an N dangling bond (backed by three Ga) near the interface of Al2O3 on GaN(0001), 1.3 Å into the GaN from interface 2, the N face, (000-1), of GaN against Al2O3 / TASK (remark: one site in one model; the same calculation in HSE06 failed its lab check on Si and SiC) / defect transition level (0/-1) above E_V of GaN: 0.79 eV